Computed values

With rev-vdW-DF2, we obtain for the band of the Si-O stretch of OH bonded to In and Si (mixed with the motion of the slab's own bonds; one mode per cell) at the reacting site after the step O-H* + InMe3 → O-InMe2* + CH4 on α-cristobalite SiO2(101) with 4.9 single silanols per nm² (1.6 nm² cell) (remark: such values missed their lab check in r2SCAN+rVV10; the product may have lower forms) a harmonic frequency ω of 832 cm^-1. Calculations on a Zn atom (bonded to 4 O at 1.94 to 1.99 Å) in non-crystalline InGaZnO4 (sample 5, generated by quenching, no defect introduced) with r2SCAN meta-GGA (remark: such values missed their lab check; a learned potential made the glass) yield a ⁶⁷Zn quadrupole coupling constant (C_Q) of 24.2 MHz and an asymmetry ηQ of the quadrupole coupling tensor of 0.07. With DFT (PBEsol), we obtain for the band of the bend of OH bonded to two Hf (the 3rd highest in wavenumber of 3 such; 2 modes per cell) at the reacting site after the step O-H* + SiMe3(NMe2) → O-SiMe3* + HNMe2 on hydroxylated m-HfO2(001) surface at a bridging OH coverage of 7.6 nm⁻² (slab model with a cell area of 1.1 nm²) (remark: not checked against measurements; the product may have lower forms; rough, from few k-points) an in-plane infrared intensity Ix + Iy per cell of 330 km/mol. Calculations on the surface step CH3C(C)CHC(C)CH2* + O* → CH3C(C)CHC(C)CH* + OH* on the (0001) face of ruthenium with rev-vdW-DF2 yield a length of the breaking C-H bond in the transition state of 1.56 Å, a TS H···O distance (bond formation) of 1.17 Å, an abs(ν_imag) at the TS, rigid slab of 1293 cm^-1, a Q_ads^TS (Bader, net) of -1.85 e and a ZPE correction to Ea,fwd of -0.16 eV. With HSE06 hybrid DFT, we obtain for Fe on Ga's site next to a vacancy of Ga in wurtzite GaN [P63mc] (charge -2, spin 3, about C1 symmetry, nucleus: Ga with 4 N at 1.92 to 1.96 Å, 4.5 Å from the atom with the most spin) (remark: the isotropic part lacks core polarization) a principal value of A(⁶⁹Ga) closest to zero of -16.8 MHz, a gallium-69 hyperfine parameter along the principal axis of second-strongest coupling of -17.1 MHz and a largest-magnitude principal value of the ⁶⁹Ga hyperfine tensor of -17.4 MHz. With rev-vdW-DF2, we obtain for the I-transfer step from adsorbed MoOI to the Mo(111) surface, MoOI* → MoO* + I* (remark: this method missed its lab check) an activation barrier relative to the adsorbed reactant of 0.54 eV. With HSE06-D3(BJ)//r2SCAN+rVV10, we obtain for the etch step (*Si)Si(OH)3 + H2O2(g) → *Si(OH) + Si(OH)4(g) (H2O2 breaking the last Si-Si back bond; once the site has reacted with 2 H2O) on dimer-reconstructed Si(100)-(2×1) surface with each dimer atom capped by one H (in-plane supercell area: 1.18 nm2) (remark: not checked against measurements) a ΔE_ads before reaction (negative if bound) of -0.44 eV, an energy change of reaction, separated reactants to products after desorption of -4.89 eV, a reaction energy from the separated reactants to the adsorbed products, before desorption of -5.58 eV and an energy to desorb the gaseous product of 0.69 eV. With ωB97M-V//ωB97X-D3(BJ), we obtain for the gas-phase reaction e + NbO(OH) → OH⁺ + NbO + 2e (remark: not checked against measurements) an Eth (thermochemical, 0 K) of 17.68 eV. With TASK, we obtain for oxygen vacancy near the a-HfO2/a-InGa3Zn2O8 interface (at a depth of 2.6 Å in amorphous InGa3Zn2O8 from interface 2, with 1 Ga, 1 In and 1 Zn nearest neighbors) (remark: one site in one model; not converged with the cell's size; a lower structure may be missing; the same calculation in HSE06 missed its lab check) a U_eff (q = +1) of -1.54 eV. With HSE06 on r2SCAN+rVV10 geometries, we obtain for a freestanding (101)-oriented ZrO2 thin film 8 cation layers thick, cut from the ferroelectric orthorhombic Pca2_1 phase (P ∥ c, Cl⁻(ads) on the P+ face and H⁺(ads) on the P− face, 1 of each per 37 Å² cell) (remark: not checked against measurements) a surface energy γ (mean of both faces, relative to the crystal and free HCl at 0 K) of 1.05 J m⁻², a ΔE vs. bulk m-phase (P21/c) and free HCl at 0 K of 365.3 meV per cation, a parent bulk phase energy with the monoclinic (P21/c) bulk set to zero of 62.7 meV per cation and a HCl adsorption energy per pair of charges placed on the faces, relative to the clean slab (negative if exothermic) of -3.388 eV. With HSE06 hybrid DFT, we obtain for an Al monovacancy in alpha-alumina (charge +2, spin 3/2, about C1 symmetry, nucleus: O with 3 Al at 1.87 to 1.93 Å, with the most spin, mean of 2 alike) (remark: a lower, rearranged state exists; the state is in doubt) a local p-channel spin population (PAW-sphere projection) of 0.648 electrons. With r2SCAN meta-GGA, we obtain for an O atom (bonded to 4 Ga; 3.31 Å from the defect) at interstitial H (charge -1; as H on metal; nearest metals Ga at 1.6 Å, Ga at 2.8 Å, Ga at 2.9 Å, Ga at 3.0 Å and Ga at 3.2 Å) in non-crystalline Ga2O3 (remark: such values missed their lab check; a learned potential made the glass; usually not the lowest form at this charge) a ¹⁷O NMR quadrupolar coupling parameter C_Q of 2.72 MHz and an asymmetry ηQ of the quadrupole coupling tensor of 0.69. With r2SCAN with HSE06 band edges + a polaron self-interaction correction, we obtain for Sn on Ti's site in anatase TiO2 [I41/amd] (remark: a charge may not be stable; the host's gap is unsure; the carriers probably lie mostly on the host's atoms) an E(0/+1) - E_VBM of 0.53 eV and a donor ionization energy (0/+1) of 3.11 eV. With LAK on r2SCAN geometries, we obtain for a Zn atom (neighbours O at 1.92, 1.95 and 2.03 Å; nearest metal Zn at 2.98 Å; 1.91 Å from the defect) at an O vacancy (charge +1; the missing O was bonded to 2 Ga and 1 Zn; nearest metals Zn at 1.9 Å, Ga at 1.9 Å, Ga at 2.5 Å, Ga at 3.1 Å and Ga at 3.2 Å) in gallium zinc oxide (amorphous, 2 Ga per 1 Zn) (remark: a learned potential made the glass; this form is never the stable one in HSE06) a s-orbital spin population in the atom's PAW sphere of 0.027 electrons, a l = 1 projected spin population in the atom's PAW augmentation sphere of 0.030 electrons and an on-site d spin population (PAW sphere) of 0.010 electrons. With DFT-LDA, we obtain for lanthanum and tantalum co-doped tetragonal-phase Hf0.5Zr0.5O2 (P42/nmc), at 3.12% and 3.12% of cation sites, respectively (relaxed lattice parameters and positions (zero stress), one Hf15Zr15LaTaO64 SQS, no configurational averaging) (remark: the same calculation in r2SCAN+rVV10 missed its lab check; functionals disagree widely) a ⟨ε^S⟩, static relative permittivity of 56.1, a lowest principal clamped static permittivity ε^S of 20.3, an intermediate principal static κ at fixed strain of 67.3 and a highest principal component of the static clamped-strain permittivity of 80.7. Calculations on an isolated neutral Cr–Pb atom pair (spin-polarized (unrestricted), lowest state found) with scalar-relativistic PBE0 (remark: unlike r2SCAN's) yield a difference between the numbers of majority- and minority-spin electrons at 1.4 Å of 2. With r2SCAN meta-GGA, we obtain for Be on C's site in 4H-SiC [P63mc] (in its lowest form at each charge) (remark: the same atoms are lower as another defect; not checked against measurements) an E(-2/-1) - E_VBM of 1.97 eV, a pressure coefficient of the (-1/-2) charge transition level with respect to the valence band edge of 6 meV/GPa and a linear pressure coefficient of E_CBM − ε(-1/-2) of -4 meV/GPa. Measurements on SiC (phase not stated) find a defect level above the valence band of 0.42 eV (for Be, Hall mobility, acceptor, one of two levels of double acceptor, simplified analysis, Hall measurements). With rev-vdW-DF2, we obtain for SiClI2_ad → SiClI_ad + I_ad on IrSi (011) (Si-terminated, axes b < a < c) (remark: this method missed its lab check) an activation barrier relative to the adsorbed reactant of 0.02 eV.